{"formula": "amorphous Si3N4 with 4.3 NH2 and 4.3 NH per nm²", "case": "band of the antisymmetric Si-N stretch of NH bonded to two Si (one mode per cell), 1.2 nm² cell", "xc": "r2SCAN+rVV10", "remark": "such values missed their lab check in r2SCAN+rVV10; one small patch, and a learned potential made the glass", "harm. freq. [cm^-1]": 961}